Within HSE06 on r²SCAN+rVV10 geometries, the AbA CaC AbA configuration of a WSe2/MoSe2/WSe2 heterostack (bottom → top) (sites lettered from the bottom, anions in capitals, strained to a common lattice) (remark: not checked against measurements) is found to have a fraction of the CBM state localized on layer 2 from the bottom of 100 % and a fraction of the CBM state localized on layer 3 from the bottom of 0.00 %.

3L WS2/MoS2/WS2 (AbA BcB CaC, bottom → top) (sites lettered from the bottom, anions in capitals, strained to a common lattice) was studied in rev-vdW-DF2 with spin-orbit coupling (remark: not checked against measurements), where its fraction of the CBM state localized on layer 2 from the bottom equals 58 % and its fraction of the CBM state localized on layer 3 from the bottom equals 12 %.

a 3-layer stack of MoSi2N4 in AbBcBbA BcCaCcB CaAbAaC stacking (sites lettered from the bottom, anions in capitals) was studied in r²SCAN+rVV10 (remark: not checked against measurements), where its fraction of the CBM state localized on layer 2 from the bottom equals 0.00 % and its fraction of the CBM state localized on layer 3 from the bottom equals 100 %.